formula & space group & method & result \\
\hline
KZnScS3 & No. 63 & r2SCAN meta-GGA & minimum zinc–sulfur bond distance d_min 2.28 angstrom; minimum scandium–sulfur bond distance d_min 2.61 angstrom; minimum potassium–sulfur bond distance d_min 3.21 angstrom \\
Ba3CaNi & Pm-3m & r2SCAN meta-GGA & V/N 47.8 Å^3/atom \\